Calculated properties

* CsHf₄Si₁₀Te₂Ti₂ (P-4m2, tetragonal): r²SCAN+rVV10 shear modulus 71 GPa, Young's modulus 171 GPa